BuOH adsorbed on amorphous SiO2 with 4.1 F per nm² (non-dissociative adsorption, θ = 0.69 nm⁻²) was studied in r2SCAN+rVV10 (remark: not checked against measurements; one small patch, and a learned potential made the glass; the surface is metastable, as it has a lower form), where its E_ads (negative for stable adsorption) equals -0.66 eV.